Relaxed structures from a DFT study of Si substituting for Ir at the coincidence interface of IrAl(110) with O-terminated α-quartz SiO2(0001)

They can include metastable forms and reference structures, such as a clean host or a free molecule. Learned potentials proposed many of the starting structures, and made any amorphous part.

A periodic cell (Al63Ir62O72Si31), relaxed in r2SCAN with the first 38 atoms held:
228
Lattice="0 8.4671 0 -14.9678 0 0 -0.5509 -0.9643 24.3807" pbc="T T T"
Al -13.237 5.798 0.03
Ir -11.654 3.869 0.143
Al -4.306 5.952 0.079
Ir -8.662 8.091 0.149
Ir -5.742 3.913 0.219
Ir -14.893 3.962 0.206
Ir -8.649 4.043 0.19
Ir -2.746 4.045 0.237
Ir -14.695 8.234 0.212
Ir -11.917 8.236 0.198
Ir -2.844 8.154 0.217
Ir -5.69 8.269 0.213
Si -12.215 1.579 21.498
Si -9.733 5.807 21.552
Si -14.733 5.739 21.717
Si -7.29 1.727 21.75
Si -2.18 1.705 21.793
Si -4.706 5.992 21.775
O -13.592 0.952 21.983
O -0.994 4.904 22.312
O -10.976 5.304 22.412
O -5.91 1.82 22.624
O -8.476 5.984 22.592
O -3.346 6.146 22.655
O -8.473 1.477 22.832
O -11.264 1.665 22.831
O -3.3 1.253 22.92
O -0.937 1.65 22.893
O -5.817 5.534 22.92
O -13.713 5.913 22.992
Al -14.182 0.908 23.604
Al -2.096 5.154 23.636
Al -4.886 0.878 23.799
Al -7.585 5.045 23.811
Al -10.874 5.057 24.145
Al -10.785 0.637 24.218
Al -1.925 0.715 24.338
Al -7.863 0.76 24.372
Al -13.237 3.768 2.09
Al -10.237 3.796 2.135
Al -10.264 8.018 2.072
Al -1.271 8.022 2.143
Ir -14.768 1.717 2.197
Ir -11.742 1.674 2.182
Ir -8.775 1.667 2.151
Ir -5.779 1.692 2.213
Ir -2.786 1.682 2.187
Al -7.263 3.805 2.174
Al -4.269 3.784 2.195
Al -1.3 3.819 2.225
Ir -14.744 5.909 2.185
Ir -11.762 5.906 2.155
Ir -8.778 5.919 2.181
Ir -5.782 5.916 2.197
Ir -2.77 5.94 2.236
Al -13.276 8.045 2.209
Al -7.258 8.013 2.166
Al -4.28 8.045 2.221
Al -13.253 1.7 4.244
Al -10.279 1.689 4.232
Al -1.291 1.696 4.247
Al -13.268 5.919 4.238
Al -10.256 5.921 4.235
Al -7.272 1.687 4.251
Al -4.277 1.692 4.271
Ir -14.748 3.802 4.305
Ir -11.763 3.811 4.272
Ir -8.769 3.786 4.28
Ir -5.779 3.805 4.307
Ir -2.786 3.809 4.31
Al -7.287 5.925 4.253
Al -4.279 5.929 4.265
Al -1.272 5.931 4.276
Ir -14.762 8.049 4.297
Ir -11.761 8.022 4.274
Ir -8.778 8.044 4.272
Ir -5.78 8.032 4.304
Ir -2.773 8.041 4.313
Ir -14.761 1.679 6.384
Ir -11.766 1.693 6.355
Ir -8.779 1.69 6.358
Ir -5.773 1.674 6.373
Ir -2.777 1.693 6.37
Al -13.274 3.812 6.41
Al -10.27 3.807 6.406
Al -7.258 3.806 6.421
Al -4.289 3.808 6.423
Al -1.271 3.81 6.424
Ir -14.756 5.938 6.383
Ir -11.768 5.92 6.361
Ir -8.769 5.914 6.353
Ir -5.777 5.927 6.375
Ir -2.774 5.919 6.378
Al -13.26 8.042 6.41
Al -10.269 8.04 6.37
Al -7.277 8.036 6.412
Al -4.26 8.038 6.432
Al -1.305 8.044 6.438
Ir -2.78 3.831 8.446
Ir -8.794 8.045 8.422
Ir -11.774 8.057 8.443
Al -13.265 1.737 8.49
Al -10.296 1.691 8.512
Al -7.278 1.71 8.478
Al -4.246 1.687 8.521
Al -1.3 1.698 8.541
Ir -14.769 3.845 8.493
Ir -11.773 3.826 8.462
Ir -8.777 3.817 8.455
Ir -5.747 3.809 8.473
Al -13.296 5.911 8.532
Al -10.255 5.942 8.475
Al -7.258 5.91 8.528
Al -4.263 5.948 8.514
Ir -14.727 8.042 8.492
Ir -5.792 8.036 8.467
Ir -2.774 8.056 8.484
Al -1.279 5.952 8.579
Si -13.263 -0.361 10.544
Ir -14.762 1.637 10.517
Ir -8.821 1.684 10.501
Ir -5.755 1.669 10.483
Ir -8.745 5.937 10.537
Ir -11.778 6.008 10.493
Al -7.312 -0.376 10.607
Ir -2.805 1.519 10.636
Ir -11.78 1.663 10.555
Al -10.304 3.876 10.628
Ir -5.76 5.876 10.557
Ir -2.777 6.116 10.593
Ir -14.723 6.039 10.684
Ir -4.095 3.828 10.922
Ir -1.394 3.797 10.906
Al -13.348 3.695 11.142
Al -7.23 3.625 11.151
Al -10.221 7.904 11.189
Al -4.489 7.925 11.313
Al -1.192 -0.381 11.403
Al -7.254 5.888 12.542
Al -10.079 1.697 12.582
Al -4.553 1.816 12.603
Al -12.879 5.899 12.629
Al -2.041 5.195 12.835
Al -1.065 2.229 12.882
O -10.402 -0.033 13.017
O -13.094 4.145 13.011
O -7.517 4.152 13.007
O -4.823 0.012 13.094
O -1.099 0.296 13.145
O -2.218 3.686 13.829
O -9.512 2.592 13.923
O -6.833 6.864 13.863
O -2.04 6.495 13.996
O -12.238 6.745 13.968
O -14.78 2.436 14.075
O -4.492 2.461 14.184
Si -5.799 -0.491 14.348
Si -8.423 3.69 14.326
Si -13.756 3.588 14.437
Si -11.188 7.876 14.373
Si -1.363 7.852 14.513
O -6.652 0.76 14.902
Si -3.483 3.484 14.863
O -9.171 5.018 14.862
O -11.947 0.679 15.004
O -14.484 4.91 15.033
O -4.247 4.869 15.175
O -2.243 0.417 15.401
O -15.046 7.43 15.433
O -10.048 7.393 15.414
O -12.61 3.128 15.487
O -7.396 3.196 15.47
O -4.874 7.407 15.54
Si -6.908 1.796 16.111
Si -9.483 6.035 16.081
Si -12.068 1.769 16.189
O -2.806 2.909 16.206
Si -14.561 6.059 16.169
Si -4.479 6.032 16.274
Si -2.212 1.469 16.626
O -13.118 6.281 16.847
O -10.622 1.999 16.865
O -8.131 6.315 16.918
O -5.556 2.02 16.969
O -8.075 1.239 17.078
O -10.609 5.44 17.074
O -3.116 6.288 17.079
O -0.719 1.692 17.154
O -13.1 1.253 17.326
O -5.625 5.601 17.326
O -0.626 5.57 17.326
O -3.205 0.942 17.781
Si -9.473 1.435 17.856
Si -11.989 5.725 17.866
Si -7.079 5.743 18.001
Si -2.012 5.782 18.126
Si -14.464 1.439 18.166
Si -4.664 1.491 18.207
O -9.874 -0.002 18.471
O -12.436 4.326 18.534
O -7.522 4.289 18.542
O -5.407 0.241 18.872
O -2.507 4.43 18.871
O -14.789 0.108 19.023
O -11.803 6.822 19.033
O -9.305 2.473 19.082
O -14.359 2.691 19.179
O -4.483 2.693 19.271
O -7.026 6.723 19.294
O -1.853 6.913 19.257
Si -10.808 -0.55 19.675
Si -8.435 3.661 19.72
Si -13.304 3.766 19.774
Si -3.512 3.779 19.95
Si -6.232 -0.537 19.996
Si -0.914 -0.507 20.034
O -11.606 0.689 20.301
O -9.394 4.776 20.349
O -14.102 4.993 20.442
O -4.476 4.881 20.638
O -7.242 0.47 20.734
O -1.899 0.627 20.65
O -12.376 3.07 20.886
O -7.486 3.087 20.907
O -9.947 7.249 20.855
O -2.625 3.072 21.109
O -5.178 7.37 21.102
O -15.159 7.22 21.256

A periodic cell (Al63Ir62O72Si31), relaxed in r2SCAN with the first 38 atoms held:
228
Lattice="0 8.4671 0 -14.9678 0 0 -0.5509 -0.9643 24.3807" pbc="T T T"
Al -13.237 5.798 0.03
Ir -11.654 3.869 0.143
Al -4.306 5.952 0.079
Ir -8.662 8.091 0.149
Ir -5.742 3.913 0.219
Ir -14.893 3.962 0.206
Ir -8.649 4.043 0.19
Ir -2.746 4.045 0.237
Ir -14.695 8.234 0.212
Ir -11.917 8.236 0.198
Ir -2.844 8.154 0.217
Ir -5.69 8.269 0.213
Si -12.215 1.579 21.498
Si -9.733 5.807 21.552
Si -14.733 5.739 21.717
Si -7.29 1.727 21.75
Si -2.18 1.705 21.793
Si -4.706 5.992 21.775
O -13.592 0.952 21.983
O -0.994 4.904 22.312
O -10.976 5.304 22.412
O -5.91 1.82 22.624
O -8.476 5.984 22.592
O -3.346 6.146 22.655
O -8.473 1.477 22.832
O -11.264 1.665 22.831
O -3.3 1.253 22.92
O -0.937 1.65 22.893
O -5.817 5.534 22.92
O -13.713 5.913 22.992
Al -14.182 0.908 23.604
Al -2.096 5.154 23.636
Al -4.886 0.878 23.799
Al -7.585 5.045 23.811
Al -10.874 5.057 24.145
Al -10.785 0.637 24.218
Al -1.925 0.715 24.338
Al -7.863 0.76 24.372
Ir -8.775 1.662 2.149
Al -13.24 3.762 2.088
Al -10.24 3.789 2.13
Al -10.267 8.014 2.074
Al -1.268 8.018 2.148
Ir -14.77 1.711 2.202
Ir -11.745 1.67 2.181
Ir -5.774 1.687 2.215
Ir -2.783 1.676 2.197
Al -7.26 3.8 2.172
Al -4.265 3.778 2.194
Al -1.298 3.812 2.228
Ir -14.746 5.906 2.188
Ir -11.764 5.901 2.154
Ir -8.779 5.915 2.179
Ir -5.777 5.912 2.2
Ir -2.768 5.935 2.245
Al -13.279 8.04 2.214
Al -7.257 8.007 2.167
Al -4.275 8.04 2.225
Al -13.255 1.686 4.248
Al -10.282 1.676 4.227
Al -7.272 1.676 4.247
Al -13.271 5.914 4.24
Al -10.261 5.916 4.232
Al -7.285 5.918 4.245
Al -4.271 1.681 4.279
Al -1.287 1.685 4.261
Ir -14.747 3.793 4.306
Ir -11.764 3.801 4.268
Ir -8.772 3.778 4.268
Ir -5.771 3.797 4.305
Ir -2.784 3.799 4.323
Al -4.276 5.922 4.271
Al -1.267 5.925 4.285
Ir -14.765 8.041 4.31
Ir -11.763 8.013 4.277
Ir -8.779 8.035 4.272
Ir -5.777 8.023 4.308
Ir -2.769 8.031 4.333
Ir -11.763 1.67 6.349
Ir -8.781 1.675 6.35
Ir -8.766 5.903 6.342
Ir -14.759 1.669 6.393
Ir -5.774 1.668 6.373
Ir -2.774 1.684 6.404
Al -13.263 3.797 6.405
Al -10.274 3.791 6.392
Al -7.273 3.791 6.379
Al -4.275 3.794 6.436
Al -1.263 3.795 6.424
Ir -14.757 5.921 6.389
Ir -11.769 5.909 6.355
Ir -5.779 5.911 6.376
Ir -2.775 5.903 6.405
Al -13.267 8.026 6.438
Al -10.279 8.026 6.387
Al -7.281 8.027 6.41
Al -4.258 8.03 6.435
Al -1.291 8.034 6.481
Ir -11.751 3.796 8.434
Ir -8.755 3.796 8.429
Ir -5.771 3.795 8.45
Al -10.244 5.918 8.44
Ir -8.78 8.036 8.43
Al -13.231 1.697 8.481
Al -10.299 1.675 8.514
Al -7.286 1.688 8.473
Al -4.277 1.658 8.53
Ir -14.763 3.809 8.466
Ir -2.779 3.79 8.521
Al -13.299 5.9 8.541
Al -7.281 5.904 8.525
Al -4.283 5.94 8.504
Ir -14.747 8.027 8.539
Ir -11.76 8.025 8.477
Ir -5.786 8.03 8.475
Ir -2.813 8.039 8.535
Al -1.307 1.668 8.578
Al -1.288 5.935 8.565
Ir -14.682 1.664 10.483
Ir -8.812 1.663 10.505
Ir -5.797 1.752 10.523
Si -4.256 3.871 10.529
Ir -11.723 5.821 10.452
Ir -8.776 5.939 10.532
Al -7.308 -0.382 10.616
Ir -11.75 1.751 10.592
Al -10.244 3.826 10.628
Ir -5.81 5.818 10.55
Ir -2.821 5.948 10.584
Ir -14.812 5.984 10.647
Ir -2.912 1.68 10.671
Ir -13.22 -0.422 10.834
Ir -1.139 3.784 10.897
Al -7.388 3.63 11.197
Al -13.282 3.755 11.202
Al -10.419 7.9 11.162
Al -1.223 -0.335 11.292
Al -4.399 7.852 11.256
Al -7.273 5.89 12.548
Al -4.564 1.641 12.624
Al -10.035 1.675 12.595
Al -12.857 6.073 12.589
Al -1.895 5.251 12.796
Al -1.108 2.262 12.873
O -10.371 -0.046 13.023
O -7.558 4.163 13.031
O -13.123 4.286 13.015
O -4.823 -0.096 13.105
O -1.094 0.331 13.081
O -2.253 3.739 13.738
O -9.525 2.59 13.945
O -6.887 6.844 13.898
O -14.782 2.498 14.025
O -1.966 6.519 13.981
O -12.162 6.719 14.019
O -4.522 2.528 14.075
Si -5.831 -0.526 14.363
Si -13.765 3.652 14.419
Si -8.451 3.698 14.356
Si -11.149 7.888 14.395
Si -1.314 -0.571 14.469
Si -3.506 3.527 14.783
O -6.643 0.774 14.872
O -9.199 5.021 14.895
O -11.927 0.695 14.996
O -14.52 4.931 15.067
O -4.268 4.9 15.137
O -2.219 0.449 15.35
O -12.613 3.15 15.447
O -10.006 7.433 15.447
O -15.006 7.484 15.413
O -7.409 3.2 15.483
O -4.922 7.409 15.582
Si -6.923 1.788 16.1
O -2.824 2.926 16.115
Si -9.476 6.057 16.107
Si -12.078 1.795 16.167
Si -14.557 6.109 16.172
Si -4.49 6.025 16.278
Si -2.216 1.504 16.575
O -10.641 2.022 16.871
O -13.11 6.308 16.85
O -8.11 6.312 16.928
O -5.574 2.011 16.961
O -8.097 1.221 17.053
O -0.736 1.749 17.13
O -10.604 5.474 17.104
O -3.12 6.283 17.065
O -13.125 1.278 17.292
O -5.613 5.56 17.338
O -0.621 5.645 17.34
O -3.208 0.97 17.727
Si -9.489 1.434 17.845
Si -11.997 5.74 17.877
Si -7.066 5.732 18.012
Si -14.485 1.458 18.14
Si -2.019 5.802 18.127
Si -4.663 1.498 18.19
O -9.894 -0.003 18.459
O -12.449 4.333 18.526
O -7.523 4.285 18.553
O -5.378 0.243 18.877
O -2.497 4.436 18.862
O -14.826 0.116 18.98
O -9.297 2.462 19.077
O -11.822 6.823 19.059
O -14.363 2.688 19.177
O -4.475 2.704 19.249
O -7.004 6.724 19.295
O -1.893 6.926 19.269
Si -10.811 -0.55 19.678
Si -8.441 3.655 19.723
Si -13.307 3.763 19.77
Si -3.506 3.784 19.941
Si -6.217 -0.531 19.995
Si -0.923 -0.504 20.021
O -11.601 0.69 20.305
O -9.402 4.769 20.352
O -14.104 4.984 20.447
O -4.471 4.885 20.633
O -7.232 0.475 20.726
O -1.897 0.63 20.651
O -9.938 7.248 20.849
O -12.374 3.067 20.879
O -7.491 3.089 20.913
O -2.627 3.07 21.104
O -5.172 7.375 21.11
O -15.149 7.217 21.23

A periodic cell (Al63Ir62O72Si31), relaxed in r2SCAN with the first 38 atoms held:
228
Lattice="0 8.4671 0 -14.9678 0 0 -0.5509 -0.9643 24.3807" pbc="T T T"
Al -13.237 5.798 0.03
Ir -11.654 3.869 0.143
Al -4.306 5.952 0.079
Ir -8.662 8.091 0.149
Ir -5.742 3.913 0.219
Ir -14.893 3.962 0.206
Ir -8.649 4.043 0.19
Ir -2.746 4.045 0.237
Ir -14.695 8.234 0.212
Ir -11.917 8.236 0.198
Ir -2.844 8.154 0.217
Ir -5.69 8.269 0.213
Si -12.215 1.579 21.498
Si -9.733 5.807 21.552
Si -14.733 5.739 21.717
Si -7.29 1.727 21.75
Si -2.18 1.705 21.793
Si -4.706 5.992 21.775
O -13.592 0.952 21.983
O -0.994 4.904 22.312
O -10.976 5.304 22.412
O -5.91 1.82 22.624
O -8.476 5.984 22.592
O -3.346 6.146 22.655
O -8.473 1.477 22.832
O -11.264 1.665 22.831
O -3.3 1.253 22.92
O -0.937 1.65 22.893
O -5.817 5.534 22.92
O -13.713 5.913 22.992
Al -14.182 0.908 23.604
Al -2.096 5.154 23.636
Al -4.886 0.878 23.799
Al -7.585 5.045 23.811
Al -10.874 5.057 24.145
Al -10.785 0.637 24.218
Al -1.925 0.715 24.338
Al -7.863 0.76 24.372
Al -13.242 3.764 2.088
Al -10.243 3.79 2.134
Al -10.27 8.015 2.075
Al -1.274 8.019 2.145
Ir -14.775 1.714 2.196
Ir -11.749 1.671 2.181
Ir -8.783 1.662 2.152
Ir -5.788 1.686 2.214
Ir -2.792 1.677 2.189
Al -7.269 3.801 2.173
Al -4.275 3.779 2.193
Al -1.306 3.814 2.224
Ir -14.751 5.906 2.184
Ir -11.767 5.902 2.154
Ir -8.787 5.916 2.183
Ir -5.79 5.914 2.197
Ir -2.777 5.937 2.239
Al -13.281 8.042 2.212
Al -7.268 8.008 2.169
Al -4.284 8.041 2.223
Al -13.261 1.689 4.244
Al -10.293 1.68 4.236
Al -13.275 5.916 4.233
Al -10.269 5.916 4.238
Al -7.289 1.678 4.253
Al -4.289 1.684 4.268
Al -1.299 1.686 4.25
Ir -14.759 3.794 4.299
Ir -11.773 3.804 4.267
Ir -8.783 3.779 4.28
Ir -5.793 3.798 4.302
Ir -2.798 3.8 4.311
Al -7.302 5.919 4.253
Al -4.293 5.921 4.264
Al -1.282 5.927 4.273
Ir -14.772 8.043 4.297
Ir -11.771 8.015 4.28
Ir -8.794 8.037 4.281
Ir -5.793 8.025 4.308
Ir -2.785 8.034 4.322
Ir -14.772 1.673 6.375
Ir -11.783 1.683 6.358
Ir -8.798 1.678 6.363
Ir -5.79 1.668 6.372
Ir -2.801 1.69 6.384
Al -13.276 3.798 6.402
Al -10.286 3.794 6.408
Al -7.281 3.794 6.411
Al -4.316 3.798 6.414
Al -1.295 3.799 6.415
Ir -14.766 5.924 6.369
Ir -11.786 5.906 6.36
Ir -8.788 5.907 6.356
Ir -5.799 5.911 6.375
Ir -2.793 5.899 6.381
Al -13.271 8.034 6.43
Al -10.307 8.031 6.403
Al -7.299 8.027 6.416
Al -4.282 8.025 6.434
Al -1.299 8.034 6.448
Ir -14.806 3.805 8.445
Ir -8.81 8.039 8.438
Al -13.259 1.706 8.528
Al -10.327 1.675 8.538
Al -7.293 1.693 8.463
Al -4.279 1.658 8.523
Al -1.32 1.657 8.499
Ir -11.778 3.795 8.453
Ir -8.78 3.806 8.45
Ir -5.764 3.803 8.483
Ir -2.803 3.822 8.507
Al -13.316 5.908 8.523
Al -10.282 5.928 8.472
Al -7.296 5.905 8.525
Al -4.299 5.942 8.507
Al -1.268 5.959 8.514
Ir -11.792 8.041 8.479
Ir -5.816 8.016 8.472
Ir -2.789 8.018 8.482
Ir -14.75 8.059 8.509
Ir -5.803 1.608 10.477
Ir -8.801 1.691 10.502
Ir -14.786 1.867 10.508
Ir -11.803 5.854 10.468
Ir -8.783 5.944 10.542
Ir -5.81 5.897 10.548
Al -7.366 -0.399 10.638
Ir -2.828 1.546 10.565
Ir -11.79 1.717 10.621
Si -1.474 3.742 10.568
Al -10.265 3.839 10.635
Ir -14.793 5.735 10.574
Ir -2.764 6.005 10.565
Ir -4.313 3.78 10.896
Ir -13.34 8.015 11.017
Al -7.223 3.614 11.194
Al -10.438 7.89 11.168
Al -1.11 -0.423 11.251
Al -13.15 3.763 11.267
Al -4.422 7.913 11.256
Al -10.014 1.662 12.593
Al -4.428 1.791 12.597
Al -7.299 5.898 12.557
Al -12.869 6.132 12.656
Al -14.306 1.016 12.78
Al -2.566 5.537 12.878
O -10.337 -0.062 13.033
O -7.519 4.159 13.029
O -0.756 -0.06 13.134
O -4.807 0.007 13.055
O -13.149 4.336 13.075
O -2.424 4.031 13.656
O -6.825 6.892 13.844
O -9.504 2.595 13.932
O -14.293 2.18 14.043
O -12.094 6.694 14.089
O -2.434 6.729 14.098
O -4.434 2.445 14.174
Si -5.785 -0.464 14.329
Si -8.425 3.697 14.351
Si -11.087 7.883 14.422
Si -13.621 3.563 14.473
Si -1.383 7.829 14.548
Si -3.491 3.586 14.775
O -6.635 0.799 14.865
O -9.159 5.041 14.869
O -11.878 0.696 15.014
O -14.576 4.641 15.204
O -4.41 4.863 15.199
O -2.073 0.585 15.323
O -12.405 3.208 15.498
O -7.414 3.202 15.506
O -15.145 7.204 15.453
O -9.936 7.453 15.471
O -4.9 7.443 15.558
Si -6.882 1.799 16.107
O -2.685 3.066 16.079
Si -9.442 6.05 16.105
Si -11.98 1.803 16.198
Si -14.609 5.886 16.239
Si -4.49 6.058 16.277
Si -2.125 1.632 16.545
O -13.146 6.187 16.844
O -10.541 1.982 16.891
O -8.086 6.286 16.939
O -5.527 2.032 16.956
O -3.075 6.275 17.016
O -8.009 1.202 17.102
O -0.651 1.838 17.135
O -10.593 5.469 17.075
O -13.063 1.302 17.302
O -5.57 5.664 17.413
O -0.623 5.486 17.459
O -3.138 1.074 17.681
Si -9.403 1.413 17.884
Si -11.981 5.716 17.864
Si -7.041 5.757 18.044
Si -14.43 1.473 18.15
Si -2.05 5.772 18.145
Si -4.616 1.494 18.173
O -9.828 -0.012 18.504
O -12.378 4.323 18.573
O -7.466 4.3 18.59
O -5.3 0.197 18.833
O -2.584 4.435 18.88
O -14.827 0.12 18.953
O -11.814 6.854 18.997
O -9.241 2.463 19.101
O -14.3 2.67 19.221
O -4.5 2.65 19.299
O -7.026 6.759 19.319
O -1.907 6.932 19.254
Si -10.811 -0.545 19.674
Si -8.408 3.673 19.744
Si -13.266 3.769 19.801
Si -6.177 -0.513 19.973
Si -0.924 -0.502 20
Si -3.552 3.76 19.969
O -11.612 0.699 20.289
O -9.392 4.788 20.339
O -14.084 4.986 20.456
O -1.887 0.639 20.643
O -7.185 0.52 20.683
O -4.518 4.859 20.657
O -12.346 3.084 20.924
O -9.974 7.25 20.869
O -7.491 3.119 20.961
O -2.637 3.075 21.122
O -5.156 7.38 21.105
O -15.153 7.211 21.209

A periodic cell (Al63Ir62O72Si31), relaxed in r2SCAN with the first 38 atoms held:
228
Lattice="0 8.4671 0 -14.9678 0 0 -0.5509 -0.9643 24.3807" pbc="T T T"
Al -13.237 5.798 0.03
Ir -11.654 3.869 0.143
Al -4.306 5.952 0.079
Ir -8.662 8.091 0.149
Ir -5.742 3.913 0.219
Ir -14.893 3.962 0.206
Ir -8.649 4.043 0.19
Ir -2.746 4.045 0.237
Ir -14.695 8.234 0.212
Ir -11.917 8.236 0.198
Ir -2.844 8.154 0.217
Ir -5.69 8.269 0.213
Si -12.215 1.579 21.498
Si -9.733 5.807 21.552
Si -14.733 5.739 21.717
Si -7.29 1.727 21.75
Si -2.18 1.705 21.793
Si -4.706 5.992 21.775
O -13.592 0.952 21.983
O -0.994 4.904 22.312
O -10.976 5.304 22.412
O -5.91 1.82 22.624
O -8.476 5.984 22.592
O -3.346 6.146 22.655
O -8.473 1.477 22.832
O -11.264 1.665 22.831
O -3.3 1.253 22.92
O -0.937 1.65 22.893
O -5.817 5.534 22.92
O -13.713 5.913 22.992
Al -14.182 0.908 23.604
Al -2.096 5.154 23.636
Al -4.886 0.878 23.799
Al -7.585 5.045 23.811
Al -10.874 5.057 24.145
Al -10.785 0.637 24.218
Al -1.925 0.715 24.338
Al -7.863 0.76 24.372
Al -13.243 3.764 2.096
Al -10.247 3.791 2.141
Al -10.272 8.016 2.072
Al -1.273 8.018 2.146
Ir -14.772 1.712 2.205
Ir -11.752 1.672 2.191
Ir -8.785 1.664 2.151
Ir -5.784 1.688 2.21
Ir -2.785 1.677 2.188
Al -7.27 3.8 2.173
Al -4.271 3.778 2.192
Al -1.298 3.813 2.231
Ir -14.749 5.906 2.192
Ir -11.772 5.9 2.162
Ir -8.791 5.916 2.18
Ir -5.784 5.913 2.189
Ir -2.769 5.935 2.239
Al -13.284 8.042 2.213
Al -7.263 8.009 2.162
Al -4.278 8.041 2.221
Al -10.292 1.688 4.236
Al -7.284 1.68 4.244
Al -13.286 5.913 4.249
Al -10.277 5.914 4.237
Al -7.288 5.917 4.225
Al -13.265 1.698 4.259
Al -4.28 1.682 4.264
Al -1.296 1.69 4.256
Ir -14.753 3.795 4.322
Ir -11.779 3.809 4.296
Ir -8.784 3.779 4.285
Ir -5.787 3.794 4.297
Ir -2.792 3.799 4.309
Al -4.285 5.921 4.258
Al -1.273 5.923 4.29
Ir -14.771 8.045 4.313
Ir -11.777 8.018 4.284
Ir -8.79 8.039 4.268
Ir -5.787 8.025 4.295
Ir -2.773 8.032 4.318
Ir -8.759 5.903 6.32
Ir -14.772 1.689 6.407
Ir -11.78 1.706 6.381
Ir -8.795 1.685 6.364
Ir -5.783 1.658 6.361
Ir -2.788 1.676 6.375
Al -10.313 3.806 6.437
Al -7.27 3.787 6.405
Al -4.306 3.793 6.407
Al -1.285 3.804 6.43
Ir -14.764 5.918 6.41
Ir -11.801 5.92 6.378
Ir -5.798 5.91 6.356
Ir -2.792 5.905 6.371
Al -13.306 8.035 6.43
Al -10.273 8.043 6.356
Al -7.287 8.03 6.397
Al -4.273 8.02 6.419
Al -13.27 3.818 6.482
Al -1.302 8.03 6.476
Al -10.203 5.972 8.308
Ir -2.816 3.819 8.431
Ir -8.794 8.046 8.432
Ir -11.767 8.085 8.389
Al -13.299 1.746 8.509
Al -10.313 1.709 8.527
Al -7.274 1.697 8.459
Al -4.276 1.675 8.511
Al -1.337 1.691 8.548
Ir -8.794 3.796 8.466
Ir -5.779 3.788 8.457
Ir -14.799 3.863 8.543
Al -7.294 5.891 8.524
Al -4.315 5.921 8.484
Ir -14.764 8.028 8.534
Ir -5.818 8.004 8.452
Ir -2.828 8.02 8.488
Al -1.337 5.957 8.577
Ir -11.784 4.001 8.69
Al -13.376 5.96 8.714
Ir -14.811 1.554 10.509
Ir -8.748 1.627 10.542
Ir -5.774 1.571 10.476
Ir -11.865 1.653 10.487
Ir -5.839 5.826 10.546
Si -11.326 5.858 10.521
Ir -8.954 5.956 10.525
Ir -2.882 1.391 10.629
Ir -2.919 5.993 10.58
Al -7.316 7.997 10.584
Al -10.146 3.607 10.679
Ir -15.029 5.903 10.806
Ir -12.873 7.525 10.753
Ir -4.184 3.712 10.898
Ir -1.519 3.656 10.885
Al -10.335 -0.357 11.146
Al -13.627 3.65 11.09
Al -7.104 3.588 11.19
Al -4.533 7.842 11.34
Al -1.196 -0.411 11.416
Al -7.317 5.899 12.512
Al -4.534 1.758 12.601
Al -13.228 6.025 12.688
Al -9.374 1.453 12.794
Al -1.912 5.228 12.793
Al -1.032 2.206 12.882
O -13.054 4.193 12.862
O -7.475 4.167 13.038
O -10.309 -0.037 13.055
O -4.855 -0.028 13.107
O -1.134 0.32 13.169
O -2.138 3.721 13.819
O -6.951 6.925 13.828
O -12.187 6.692 13.908
O -14.692 2.461 14.007
O -2.05 6.498 13.996
O -9.24 2.476 14.126
O -4.394 2.428 14.164
Si -5.856 -0.5 14.347
Si -13.65 3.605 14.327
Si -8.27 3.715 14.422
Si -11.179 7.843 14.357
Si -1.376 7.85 14.521
Si -3.415 3.489 14.833
O -6.653 0.8 14.894
O -14.355 4.968 14.899
O -9.13 4.982 14.913
O -11.959 0.623 15.008
O -4.227 4.844 15.165
O -2.248 0.379 15.45
O -12.513 3.128 15.378
O -15.018 7.426 15.388
O -10.039 7.367 15.406
O -7.194 3.292 15.548
O -4.953 7.356 15.533
Si -12.031 1.769 16.142
Si -6.834 1.825 16.137
Si -14.531 6.049 16.11
Si -9.461 6.032 16.102
O -2.753 2.908 16.187
Si -4.483 6 16.262
Si -2.176 1.472 16.636
O -10.583 1.987 16.819
O -13.112 6.266 16.836
O -8.107 6.328 16.929
O -5.466 1.96 16.97
O -8.031 1.299 17.085
O -0.667 1.687 17.116
O -10.591 5.442 17.09
O -3.12 6.293 17.059
O -0.637 5.514 17.208
O -13.063 1.322 17.306
O -5.607 5.559 17.334
O -3.126 0.972 17.837
Si -9.45 1.451 17.842
Si -11.977 5.737 17.867
Si -7.057 5.738 18.009
Si -1.985 5.781 18.073
Si -14.427 1.469 18.152
Si -4.602 1.483 18.241
O -9.845 0.015 18.466
O -12.414 4.343 18.546
O -7.52 4.292 18.55
O -5.344 0.236 18.906
O -2.48 4.453 18.865
O -14.737 0.151 19.035
O -11.799 6.859 19.008
O -9.319 2.491 19.07
O -14.356 2.728 19.157
O -1.765 6.935 19.169
O -4.466 2.714 19.274
O -6.994 6.729 19.291
Si -10.791 -0.533 19.666
Si -8.44 3.665 19.722
Si -13.294 3.78 19.776
Si -3.486 3.798 19.945
Si -6.213 -0.53 20.006
Si -0.881 -0.488 20.016
O -11.591 0.701 20.298
O -9.399 4.779 20.347
O -14.093 5.005 20.44
O -1.888 0.623 20.647
O -4.458 4.9 20.624
O -7.236 0.479 20.719
O -9.943 7.247 20.844
O -12.38 3.07 20.888
O -7.493 3.087 20.907
O -2.61 3.075 21.102
O -5.179 7.378 21.127
O -15.159 7.217 21.243
